Simulation summary

Q: What does r²SCAN+rVV10 give for vacancy-compensated Gd-doped ZrO2 (monoclinic, P21/c) with 6.25% Gd on cation sites and 1.56% vacancies on O sites (Zr30Gd2O63 SQS supercell, one configuration, matched to the polar phase's (001) plane at 0% biaxial strain, own lowest-energy orientation)?
A: The average Bader charge of Gd is 2.20 e, the average Bader charge of Zr is 2.68 e and the average Bader charge of O is -1.34 e.

Task: estimate the HSE06 on r²SCAN geometries result for an O atom (bonded to 1 In and 2 Ga; 3.21 Å from the defect) at interstitial H (charge -1; as a hydroxyl; nearest metals Zn at 2.2 Å, Zn at 2.4 Å, In at 2.8 Å, Ga at 2.9 Å and Zn at 3.1 Å) in InGaZnO4 in the amorphous phase (remark: such values missed their lab check; a learned potential made the glass; metals trap two of the electrons, and in HSE06 such forms are almost never as stable as charge +1; includes a lasting rearrangement of the glass).
Answer: ¹⁷O quadrupolar coupling constant C_Q 6.31 MHz

Q: What does LAK on r²SCAN geometries give for an O atom (bonded to 4 Ga; to 3 Ga without the defect; 3.08 Å from the defect) at an O vacancy (charge 0; the missing O was bonded to 4 Ga; nearest metals Ga at 1.4 Å, Ga at 2.0 Å, Ga at 2.1 Å, Ga at 2.2 Å and Ga at 3.4 Å) in Ga2O3 in the amorphous phase (remark: such values missed their lab check; a learned potential made the glass)?
A: The ¹⁷O quadrupolar coupling constant C_Q is 3.83 MHz.

Task: estimate the RPBE//rev-vdW-DF2 result for adsorbed SiH3SiHSiH3 on Co/Si-terminated CoSi(100) (remark: the same calculation in rev-vdW-DF2 missed its lab check).
Answer: formation energy ΔE_f with respect to gaseous SiH4 and H2 -2.16 eV

Q: What does LAK on r²SCAN geometries give for H-doped InGaZnO4 (R3m, 1.56% of O sites, 7.7×10²⁰ cm⁻³) (crystal with Ga and Zn in separate layers, periodic array of neutral dopants, site beside 1 Ga and 3 Zn, at the undoped r2SCAN lattice, no spin-orbit coupling) (remark: the same calculation in HSE06 missed its lab check)?
A: The ΔE_BM (pristine host, rigid-band model, equal electron density) is 0.979 eV, the optical mass m_opt of the unperturbed host bands filled to the same electron concentration is 0.394 m_0 and the rigid-band unscreened plasma energy of the pristine host at equal electron density is 1.64 eV.

Task: estimate the LC-ωPBE-D3(BJ)/SMD//B3LYP-D4 result for the aqueous cleavage of the Zn-O bond of Zn(OH)(H2O)2-OZn(OH)(H2O)2 (a cluster model of an oxide of In, Ga, Zn or Sn, such as IGZO or ITO) by F⁻ (extra explicit waters: 3, etchant: 1 M, path: new group binds to the metal first) (remark: this method missed its lab check; the change with temperature is unreliable; the metal has fewer neighbors than in many solids, so may react far more easily than its film; the metal may hold too few waters; ωB97M-V's barriers on metals are below measured ones; forms with a further bridge, which can be much lower, were left out).
Answer: log10 k (Eyring, per bond, k in s⁻¹, 80 °C, 1 M etchant) 6.0

Q: What does DFT-LDA give for rock salt AlN with Cr on 4.17% of the cation sites (stress-free, one quasi-random Al46Cr2N48 cell) (remark: the same calculation in HSE06 missed its lab check)?
A: The theoretical band gap E_g (counting any defect levels) is 1.66 eV.

Task: estimate the DFT-LDA result for a perovskite cell of 8 SrZrO3 units with 2 of its strontium atoms replaced by calcium (single SQS, zero stress, space group P21/m, pseudocubic axes a ≤ b ≤ c) (remark: not checked against measurements).
Answer: cell length a 4.023 Å, cell length b 4.028 Å, lattice parameter c 4.044 Å, volume per formula unit 65.52 Å³, average bond angle at anions shared by neighboring octahedra 151.3 deg and maximum deviation from 90° of the angles between lattice vectors 1.0 deg

Q: What does rev-vdW-DF2 give for AlEt3 adsorbed on bare Ni(111) (molecular adsorbate, areal density 1.20 nm⁻²) (remark: at best metastable, as a reacted form is lower in r2SCAN+rVV10)?
A: The shortest bond length between an Al atom of the adsorbate and an Ni atom of the surface is 2.35 Å.

Q: What does r²SCAN give for a Ru-for-Cu substitution (Ru_Cu) in monoclinic Al1 Cu1 (C2/m, monoclinic) (Cu site, Wyckoff position 4i, nearest neighbor Al at 2.38 Å, β = 125°) (remark: not checked against measurements)?
A: The formation energy relative to the most stable Ru site in the extreme Cu-rich limit, where a native defect has zero formation energy is 0.08 eV, the formation energy relative to the most stable Ru site in the extreme Al-rich limit, where a native defect has zero formation energy is 0.08 eV and the defect formation energy relative to the lowest-energy Ru site, with chemical potentials halfway between their extremes is 0.08 eV.

Q: What does r²SCAN+rVV10 give for an N atom (in C2H6N; bonded to 2 C, and to Si of the surface) of reacted Sn(NMe2)4 (split into C6H18N3Sn (on Ge) and C2H6N (on Si)) on H-terminated Si0.5Ge0.5(100)-(2×1) (one H per dimer atom) (0.82 nm⁻² coverage) (remark: one random arrangement of the alloy; other products may be lower)?
A: The distance from N to its nearest bonded C neighbour is 1.45 Å, the d_max(N–C) is 1.46 Å, the d(N–Si_surf) is 1.73 Å and the z − z(top heavy atom of the adsorbate-free surface) is 1.6 Å.

Q: What does PBEsol (partly with r²SCAN force constants) + T-matrix and Boltzmann transport give for Hf on Ge's site in diamond-cubic Ge (Fd-3m) (neutral, Hf relaxed off the site, like an interstitial beside a vacancy, 1e20 defects/cm³) (remark: the same calculation in r2SCAN missed its lab check; rough, as its electronic state depends on the k-points; the host's gap nearly or wholly closes in this functional; rough, as an atom is too loosely held to be harmonic; sensitive to a small gap between the defect's levels)?
A: The phonon thermal conductivity at room temperature with mean free paths limited to 20 nm by boundary scattering is 4.22 W/m·K, the phonon thermal conductivity at room temperature with mean free paths limited to 100 nm by boundary scattering is 6.22 W/m·K and the phonon thermal conductivity at room temperature with mean free paths limited to 1000 nm by boundary scattering is 7.59 W/m·K.